First-principles data

SrGaSb (Pnma), 121Sb Mössbauer spectrum / r2SCAN+rVV10 / antimony isomer shift referenced to InSb 0.84 mm/s / Sb Mössbauer quadrupole coupling constant e²qQ -12.63 mm/s / electric field gradient (EFG) V_zz at antimony nuclei 28.8 ×10²¹ V/m² / η_Q(Sb) 0.29
Au₆CaSb₂ (#12), 121Sb Mössbauer effect / r²SCAN / antimony isomer shift referenced to InSb -1.36 mm/s / Sb Mössbauer quadrupole coupling constant e²qQ -3.74 mm/s / electric field gradient (EFG) V_zz at antimony nuclei 8.53 ×10²¹ V/m² / η_Q(Sb) 0.80
MgSb2Se4 (C2/m), 121Sb Mössbauer spectrum / r2SCAN+rVV10 / antimony isomer shift referenced to InSb -7.91 mm/s / Sb Mössbauer quadrupole coupling constant e²qQ 0.92 mm/s / electric field gradient (EFG) V_zz at antimony nuclei -2.10 ×10²¹ V/m² / η_Q(Sb) 0.35
Ag₆BaSb₂ (#123), 121Sb Mössbauer effect / r²SCAN / antimony isomer shift referenced to InSb -0.12 mm/s / Sb Mössbauer quadrupole coupling constant e²qQ -10.98 mm/s / electric field gradient (EFG) V_zz at antimony nuclei 25.1 ×10²¹ V/m² / η_Q(Sb) 0.00